Simulation summary

| crystal | symmetry | functional | heat of formation [eV per atom] |
|---|---|---|---|
| InGaTe3 | R32 | GGA-PBE | -0.17 |